At the HSE06 on r²SCAN geometries level, a Zn atom (bonded to 4 O; 2.68 Å from the defect) at an O vacancy (charge +2; the missing O was bonded to 2 Ga and 1 Zn; nearest metals Ga at 1.9 Å, Ga at 2.0 Å, Zn at 2.7 Å, Zn at 2.8 Å and Zn at 3.2 Å) in amorphous InGaZnO4 (cooled at 3 K/ps) (remark: such values missed their lab check; a learned potential made the glass) shows a C_Q (e²qQ/h) of ⁶⁷Zn of 30.0 MHz.